Calculated properties

At the HSE06 on r2SCAN geometries level, an In atom (bonded to 5 O at 2.07 to 2.22 Å) in low-density amorphous InGaZnO4 (5.24 g/cm³) (pristine, quenched model 8) (remark: such values missed their lab check, which had only other elements; a learned potential made the glass) shows a ¹¹⁵In C_Q of 264 MHz.